Simulation summary

## thortveitite-type Ca2As2O7 (C2/m)
r2SCAN+rVV10 results
ΔE$_{f}$: -2.3 eV per atom